SrRhPdP2 (100) surface [I-4m2, tetragonal], 4.1 Å film
functional: MACE-MPA-0 (machine-learned potential)
surface energy: 0.8 J/m²

Ta5Rh4Pt (110) surface [P4/mmm, tetragonal], 4.0 Å film
functional: r2SCAN+D3(BJ)+SOC
remark: doubtful: it includes the strain energy of another functional's geometry
surface energy: 3.1 J/m²

plutonium oxyfluoride (100) surface [P4/nmm, tetragonal], 5.9 Å film
functional: SevenNet-0 (machine-learned potential)
surface energy: 0.7 J/m²

Sc2Mn2CSi2 (100) surface [I4/mmm, tetragonal], 7.5 Å film
functional: PBEsol
surface energy: 1.9 J/m²

MgScAu2 [Fm-3m], (110) surface, 14.0 Å film
functional: HSE12s
remark: doubtful: it includes the strain energy of another functional's geometry
surface energy: 1.1 J/m²

Nb4InC2Se (11-20) surface [P-6m2, hexagonal], 8.1 Å film
functional: HSE06
remark: doubtful: it includes the strain energy of another functional's geometry
surface energy: 2.1 J/m²

Pt4Pd4Zn (100) surface [I4/mmm, tetragonal], 8.2 Å film
functional: r²SCAN
surface energy: 2.0 J/m²

MoGeSi (100) surface [P4/nmm, tetragonal], 3.4 Å film
functional: r²SCAN
surface energy: 2.0 J/m²

AgCu9 [C2/m], (010) surface, 5.4 Å film
functional: PBEsol
surface energy: 1.7 J/m²

In2TeS4 (100) surface [I4/m, tetragonal], 14.5 Å film
functional: PET-OMat-S (machine-learned potential)
surface energy: 0.2 J/m²

Ca2MgRh3 [P63/mmc], (10-10) surface, 14.2 Å film
functional: HSE06
remark: doubtful: it includes the strain energy of another functional's geometry
surface energy: 1.2 J/m²

Al5P3Sb2 [Imm2], (100) surface, 6.1 Å film
functional: r²SCAN
surface energy: 0.8 J/m²

LiSrZnF6 (11-20) surface [P312, trigonal], 5.1 Å film
functional: LDA
remark: doubtful: it includes the strain energy of another functional's geometry
surface energy: 0.6 J/m²

In4GaAs4Sb (010) surface [Cm, monoclinic], 8.6 Å film
functional: r2SCAN+D3(BJ)-ATM
surface energy: 0.6 J/m²

AgCuIn2Se4 [I-42m], (100) surface, 8.9 Å film
functional: r2SCAN+D3(BJ)
surface energy: 1.0 J/m²

HfPd2Ag (110) surface [P4/mmm, tetragonal], 9.6 Å film
functional: PET-OMat-S (machine-learned potential)
surface energy: 1.3 J/m²

Hf2Ni3CuAl2 (11-20) surface [P3m1, trigonal], 6.1 Å film
functional: PBEsol
surface energy: 2.3 J/m²

Pd3AuSn6 (11-20) surface [R-3m, rhombohedral], 8.8 Å film
functional: PET-OMAD-S (machine-learned potential)
surface energy: 0.8 J/m²

Pd3Se2 (0001) surface [R32, rhombohedral], 7.8 Å film
functional: optB88-vdW
remark: doubtful: it includes the strain energy of another functional's geometry
surface energy: 1.1 J/m²

TaSi2C3 (110) surface [Cmc21, orthorhombic], 9.8 Å film
functional: r2SCAN+SOC
surface energy: 2.5 J/m²

CaCdPb [P-62m], (10-10) surface, 6.7 Å film
functional: PET-OMat-S (machine-learned potential)
surface energy: 0.7 J/m²

La2AlSi [P21/m], (010) surface, 12.2 Å film
functional: PBEsol
surface energy: 1.1 J/m²

MgCd4Te5 (11-20) surface [R3m, rhombohedral], 6.9 Å film
functional: PBEsol+D3
remark: doubtful: it includes the strain energy of another functional's geometry
surface energy: 0.5 J/m²

BaIr2B2 [I4/mmm], (101) surface, 11.1 Å film
functional: PET-MAD-S 1.6 (machine-learned potential)
surface energy: 1.4 J/m²

LaTeSe2O (101) surface [P4/nmm, tetragonal], 7.9 Å film
functional: r2SCAN-L
remark: doubtful: it includes the strain energy of another functional's geometry
surface energy: 0.6 J/m²

BaGaAl (11-20) surface [P-6m2, hexagonal], 13.3 Å film
functional: r²SCAN
surface energy: 0.9 J/m²

Rh2CoSe6 (110) surface [C2/m, monoclinic], 10.7 Å film
functional: MACE-MPA-0 (machine-learned potential)
surface energy: 0.8 J/m²

HfTiMoPd [P4mm], (110) surface, 4.6 Å film
functional: PBEsol
surface energy: 2.1 J/m²

Cd3ZnSe3Te [Cm], (010) surface, 8.6 Å film
functional: PBEsol
surface energy: 0.3 J/m²

Ti6N2O (10-10) surface [P-31m, trigonal], 17.8 Å film
functional: r2SCAN+D3(BJ)-ATM
surface energy: 3.1 J/m²

YCuS2 (100) surface [Pnma, orthorhombic], 13.3 Å film
functional: r²SCAN
surface energy: 0.6 J/m²

Pd5Cu4 (110) surface [I4/mmm, tetragonal], 5.7 Å film
functional: PET-OMat-S (machine-learned potential)
surface energy: 1.5 J/m²